MACE-MPA-0 (machine-learned potential) run on TaScBa2O6 in P4/mmm, neutral scandium on the tantalum site, 40-atom cell, chemical potentials of the pure elements finished: E_f = 2.3 eV
r²SCAN run on Ag2PO4 in Fddd, (001)-oriented surface, slab thickness = 11.8 Å finished: vacuum work function = 7.0 eV
LDA run on C2A (Ca2Al2O5) in Ima2, palladium-for-calcium substitution, dopant: Pd, 25% finished: M_tot per cell = 1.944 μ_B, max. atomic spin moment ms = 1.081 μ_B
HISS+SOC run on InIrO4 in P2/c, (001)-oriented surface, slab thickness = 10.6 Å (remark: doubtful) finished: computed VBM–CBM gap = 1.6 eV
LDA run on SnIn in Pmmn, (001)-oriented surface, slab thickness = 20.1 Å finished: electronic DOS in a window of about ±0.2 eV centered on the Fermi energy = 0.407 states/eV per atom
r²SCAN run on Pd3Se8 in R-3, neutral oxygen interstitial defect, 44-site supercell finished: greatest distance moved by any host atom = 0.271 Å
HSE run on Ga2In4P3As3 in Pm finished: computed widest band gap in the vicinity of the Fermi level = 0.884 eV, computed occupied-unoccupied gap = 0.884 eV
r²SCAN run on Zn13Al2 in R-3m, neutral Al-on-Zn antisite (9-fold site), 30-atom cell finished: mean radial displacement of the defect's first coordination shell (positive outward) = 0.075 Å, greatest distance moved by any host atom = 1.321 Å
GGA-PBEsol run on TaNiO4 in I41md finished: B0 = 204 GPa
SOGGA run on Mo5S7SeTe2 in Cm, nanosheet, N = 2 layers finished: computed lowest direct band-gap energy E_dir = 1.312 eV
MS-B86bl run on Os4YLa in F-43m, neutral lanthanum vacancy defect, 48-atom cell, chemical potentials of the pure elements (remark: doubtful: it includes the strain energy of another functional's geometry) finished: E_f = 3.7 eV
HSE run on Al3Fe2Si in Fd-3m, gallium-for-aluminum substitution, 1-in-12 replacement finished: electronic DOS in a window of about ±0.4 eV centered on the Fermi energy = 0.303 states/eV per atom
HSEsol run on NaLi3B4C4 in P-6m2 finished: electronic DOS in a window of about ±0.4 eV centered on the Fermi energy = 0.021 states/eV per atom, Hill shear modulus = 117.3 GPa, polycrystalline Young's modulus (Hill) = 282.0 GPa, elastic constant C11 = 630.5 GPa, elastic constant C12 = 95.63 GPa, elastic constant C13 = -5.22 GPa
HSE run on Zn2Hg3MgTe6 in P3m1, neutral mercury interstitial, 36-atom cell, chemical potentials of the pure elements (remark: doubtful: it includes the strain energy of another functional's geometry) finished: E_f = 1.9 eV
GGA-PBEsol run on Al8Ir2Mo in Immm finished: electronic DOS in a window of about ±0.4 eV centered on the Fermi energy = 0.255 states/eV per atom
HSE12 run on CdMg5S6 in C2/m, (010)-oriented surface, slab thickness = 11.1 Å finished: computed VBM–CBM gap = 2.8 eV
GGA-PBEsol run on germanium monotelluride (GeTe) in P4/m, (100)-oriented surface, slab thickness = 11.1 Å finished: electron affinity = 4.2 eV; vs expt.: GeTe (R3m): electron affinity 4.2 eV (2e+20 carriers per cm³, from Al-Al2O3-GeTe junction, tunnelling)
optB88-vdW run on Pt5MoV4 in P4/mmm, gold-for-platinum substitution (site 2 of 3), dopant: Au, 20% finished: electronic DOS in a window of about ±0.4 eV centered on the Fermi energy = 0.911 states/eV per atom
SCAN+rVV10 run on InScFr2Cl6 in Fm-3m finished: computed widest band gap in the vicinity of the Fermi level = 3.010 eV, computed occupied-unoccupied gap = 3.010 eV
PET-MAD-S 1.6 (machine-learned potential) run on CaY2Au2AgIn3 in Imm2 finished: volume per atom = 23 Å³/atom
CAM-B3LYP run on ordered PtS0.5Se0.5 in P-4m2, neutral platinum vacancy defect, 32-site supercell (remark: doubtful) finished: computed widest band gap in the vicinity of the Fermi level = 2.347 eV
r2SCAN+rVV10 run on zinc-blende beryllium telluride finished: effective mass of electrons = 0.35 mₑ
rVV10 run on arsenic(III) selenide (As2Se3) in C2/m, niobium-for-arsenic substitution (3-fold site), 1-in-12 replacement (remark: doubtful) finished: ΔE_sub = -0.5 eV
r²SCAN run on Mn8Co in I4/mmm (remark: not the ground state; doubtful) finished: B0 = 308 GPa